crystal, space group, case, method, remark, result, measured
tetragonal ScGaAlN3, #107, +1.6% uniaxial strain along [001], PET-OMat-S (machine-learned potential), -, volume 10.1 Å³ per atom, -
rhombohedral Mg7S2Se3Te2, #160, +2% biaxial strain in the (0001) plane, DFT-r2SCAN, -, volume 27.9 Å³ per atom, -
rhombohedral ordered Cd0.5Mg0.5S0.5Se0.5, #160, "+1.5% biaxial strain in the (0001) plane, other dimensions held", DFT-HSE06, -, theoretical band gap 2.14 eV, -
rhombohedral Zn6SeTe5, #146, -, r2SCAN+D3(BJ), -, hole mass (harmonic mean over directions) 0.284 m_e, -
monoclinic Mg2Sn2GeO8, #5, -, DFT-r2SCAN, -, volume 11.7 Å³ per atom, -
orthorhombic LaAuS2, #58, -, SevenNet-l3i5 (machine-learned potential), -, volume 26.3 Å³ per atom, -
orthorhombic Pt4AgTiCu4, #47, at 20 GPa, r2SCAN+rVV10, -, theoretical band gap 0.00 eV, -
rhombohedral K3AuSe2, #167, -, MS2, doubtful: it includes the strain energy of another functional's geometry, formation energy -0.99 eV per atom, -
tetragonal ZnMoO4, #88, -, RPA@r2SCAN, -, formation energy -1.80 eV per atom, ZnMoO4 (P-1): formation enthalpy = -1139.7 kJ/mol
NaLuTe2, R-3m, -, MS0, -, volume 30.5 Å³ per atom, -
monoclinic ordered In0.5Al0.5S, #15, -, DFT-r2SCAN, -, theoretical band gap 0.89 eV, -
Mg5SSe4, Immm, -, rVV10, doubtful, electron effective mass 0.29 electron masses, -